First-principles data

- BeAgAuGeO4 (I-4): DFT (PBEsol) (remark: doubtful: the cell and its end members may not have kept one structure) energy of mixing from BeAg2GeO4 and BeAu2GeO4 in the I-4 structure -3.103 meV/atom